compound	symmetry	case	theory	remark	result
V3S2Se4	-	sheet, on the lattice of Sn3S2Se4	LDA	-	DOS near E_F (about ±0.2 eV) 0.882 states/eV per atom; spin polarization around the Fermi energy 65.65 %; largest atomic spin magnetic moment 1.425 Bohr magnetons
Li2PtO2	Immm	-	rev-vdW-DF2	-	average volume per atom 10.8 Å³/atom
SrPbTi2O6	P4/mmm	ε_biax = +0.75% in the (001) plane	r2SCAN	doubtful	directionally averaged hole effective mass (harmonic mean) 1.628 mₑ
HfWV2O8	Cmm2	-	PET-OMat-S (machine-learned potential)	-	Voigt–Reuss–Hill shear modulus 86.72 GPa; Hill-averaged Young's modulus 227.2 GPa
HfNbN2	C2/m	on the lattice of HfZrN2	r2SCAN	-	average nearest-neighbor distance 2.219 Å; mean distance between the niobium site and the 6 closest atoms 2.323 Å
Mg4PbP2Sb2	P4/mmm	-	r²SCAN+D3(BJ)	-	DOS near E_F (about ±0.2 eV) 0.583 states/eV per atom
Mg4ZrSnO8	F-43m	-	MACE-MPA-0 (machine-learned potential)	without LO-TO splitting	highest Γ-point phonon frequency 716 1/cm
PbTiO2S	P4/mmm	under 7.5 GPa	PBE	-	average volume per atom 14.8 Å³/atom